First-principles data

- SiCl2 on α-quartz SiO2(0001) with 9.7 geminal silanols per nm², non-dissociative adsorption, θ = 0.70 nm⁻²: r²SCAN+rVV10 deformation energy of the substrate 0.46 eV, energy cost of distorting the adsorbate from its free geometry to its adsorbed geometry 0.11 eV, interaction term of the adsorption energy, with adsorbate and surface in their deformed geometries -1.40 eV, change in nonlocal dispersion energy on adsorption -0.26 eV, ΔZPVE upon adsorption 0.03 eV, top harmonic vibrational wavenumber of the adsorbate 451 1/cm
- CF adsorbed on clean Si(100)-(2×2), primitive cell, buckled dimers, non-dissociative adsorption, θ = 0.85 nm⁻²: r²SCAN+rVV10 (remark: at best metastable, as a reacted form is lower in r2SCAN+rVV10) deformation energy of the substrate 0.35 eV, energy cost of distorting the adsorbate from its free geometry to its adsorbed geometry 0.06 eV, interaction term of the adsorption energy, with adsorbate and surface in their deformed geometries -3.99 eV, change in nonlocal dispersion energy on adsorption -0.10 eV, ΔZPVE upon adsorption 0.09 eV, top harmonic vibrational wavenumber of the adsorbate 1227 1/cm
- MeOH adsorbed on β-Si3N4(0001) with 6.0 NH2 and 6.0 NH per nm², non-dissociative adsorption, θ = 0.67 nm⁻²: r²SCAN+rVV10 deformation energy of the substrate 0.19 eV, energy cost of distorting the adsorbate from its free geometry to its adsorbed geometry 0.02 eV, interaction term of the adsorption energy, with adsorbate and surface in their deformed geometries -0.74 eV, change in nonlocal dispersion energy on adsorption -0.11 eV, ΔZPVE upon adsorption 0.04 eV, top harmonic vibrational wavenumber of the adsorbate 3253 1/cm
- SiMe3(OEt) adsorbed on amorphous HfO2 with 6.7 OH per nm², non-dissociative adsorption, θ = 0.84 nm⁻²: r²SCAN+rVV10 (remark: one small patch, and a learned potential made the glass) deformation energy of the substrate 0.23 eV, energy cost of distorting the adsorbate from its free geometry to its adsorbed geometry 0.19 eV, interaction term of the adsorption energy, with adsorbate and surface in their deformed geometries -1.73 eV, change in nonlocal dispersion energy on adsorption -0.72 eV
- SiH(NMe2)3 adsorbed on fluorinated α-Al2O3(0001), with 15.3 bridging F per nm², non-dissociative adsorption, θ = 0.73 nm⁻²: r²SCAN+rVV10 deformation energy of the substrate 0.00 eV, energy cost of distorting the adsorbate from its free geometry to its adsorbed geometry 0.01 eV, interaction term of the adsorption energy, with adsorbate and surface in their deformed geometries -0.50 eV, change in nonlocal dispersion energy on adsorption -0.42 eV
- Ga2Cl6(ads) on clean Cu(111), non-dissociative adsorption, θ = 1.14 nm⁻²: r²SCAN+rVV10 (remark: partly dissociated, with a bond stretched by over 18%; at best metastable, as a reacted form is lower in r2SCAN+rVV10) deformation energy of the substrate 0.16 eV, energy cost of distorting the adsorbate from its free geometry to its adsorbed geometry 3.99 eV, interaction term of the adsorption energy, with adsorbate and surface in their deformed geometries -6.68 eV, change in nonlocal dispersion energy on adsorption -0.86 eV
- Si2Cl6 on Ru(0001)-(1×1)-H with H in fcc hollow sites, non-dissociative adsorption, θ = 0.99 nm⁻²: r²SCAN+rVV10 deformation energy of the substrate 0.00 eV, energy cost of distorting the adsorbate from its free geometry to its adsorbed geometry 0.07 eV, interaction term of the adsorption energy, with adsorbate and surface in their deformed geometries -0.63 eV, change in nonlocal dispersion energy on adsorption -0.54 eV
- SiCl4 on Si0.5Ge0.5(100) with mixed Si–Ge dimers, OH on the Si end and H on the Ge end, on alternate sides of the row, non-dissociative adsorption, θ = 0.82 nm⁻²: r²SCAN+rVV10 (remark: one random arrangement of the alloy) deformation energy of the substrate 0.01 eV, energy cost of distorting the adsorbate from its free geometry to its adsorbed geometry 0.00 eV, interaction term of the adsorption energy, with adsorbate and surface in their deformed geometries -0.37 eV, change in nonlocal dispersion energy on adsorption -0.24 eV, ΔZPVE upon adsorption 0.01 eV, top harmonic vibrational wavenumber of the adsorbate 613 1/cm